Computed values

Q: What does r2SCAN give for Sc8Cu2Ag (C2/m, No. 12)?
A: The ρλ along the worst axis is 115 ×10⁻¹⁶ Ω m².

Task: estimate the r2SCAN result for BiScO4 (P2/c, No. 13).
Answer: bandgap pressure coefficient αP 35.8 meV/GPa, theoretical volume deformation potential of the band gap aV -5.37 eV, theoretical change in the smallest direct energy gap per unit volumetric strain -5.00 eV and bulk modulus of elasticity 150 GPa

Q: What does r2SCAN give for KVO2(SeO4)·H2O (P21/c, No. 14)?
A: The hole effective mass at 19° from the c axis is 8.9 m0 and the m* of holes at 19° from the normal to (100) is 11 m0.

Task: estimate the r2SCAN+rVV10 result for MgBeTe2 (P-4m2, No. 115).
Answer: shear modulus G 21.6 GPa, elastic modulus 56.4 GPa, Poisson ratio 0.30, crystal density 4.34 g/cm³, bulk modulus of elasticity 47.7 GPa and A^U 0.54

Q: What does r2SCAN give for SrNF (C2/m)?
A: The average QTAIM charge of Sr is 1.63 e, the average QTAIM charge of N is -0.76 e and the average QTAIM charge of F is -0.87 e.

Q: What does r2SCAN+U shifted to the HSE06 gap give for MnFe3V2(PO4)6 (P1, No. 1)?
A: The zero-frequency electronic refractive index is 1.81, the electronic contribution to the dielectric constant is 3.28, the refractive index at 589 nm is 1.86, the optical birefringence (λ → ∞) is 0.078, the 589 nm birefringence is 0.091 and the Vd is 22.

Q: What does r2SCAN+U+rVV10 shifted to the HSE06 gap give for NaTlFe2I8 (C2/m, No. 12)?
A: The theoretical absorption onset energy minus bandgap is 0.10 eV, the threshold energy for direct absorption of 10 per micrometer is 2.28 eV, the direct absorption coefficient at 589 nm is 0.22 per μm and the ideal PCE at 0.5 μm absorber thickness (direct transitions only) is 19.0 %.

Task: estimate the r2SCAN result for Hf2As (Pnma, No. 62).
Answer: real dielectric function ε1(633 nm) 3.7 and ε″(633 nm) 21